First-principles data

| compound | symmetry | functional | Fe–P nearest-neighbor distance [Å] | Mn–P nearest-neighbor distance [Å] |
|---|---|---|---|---|
| Mn3FeP2 | Pmc21 | DFT (r2SCAN) | 2.25 | 2.27 |